compound	space group	case	theory	result	lab value
magnesium orthovanadate	Cmce	-	r2SCAN+rVV10, Reuss's bound at 300 K	r2SCAN-calculated K_Reuss at room temperature 118.0 GPa	-
Ce2 Ge3 Ni1	P6/mmm	-	r²SCAN	ρ 7.24 g cm⁻³; E_compound − E_competing phases -14 meV atom⁻¹; cohesion energy 4.85 eV atom⁻¹; D(EF) 0.62 per eV per atom	-
calcium metaborate(I)	-	-	r²SCAN	ρ 2.71 g cm⁻³; E_compound − E_competing phases 22 meV atom⁻¹; cohesion energy 6.60 eV atom⁻¹	density 2.702 g/cm³ (I)
B3 Co1 Nb1	Cmcm	(0 1 0) facet, no spin	r²SCAN	surface energy per unit area 2.65 J m⁻²	-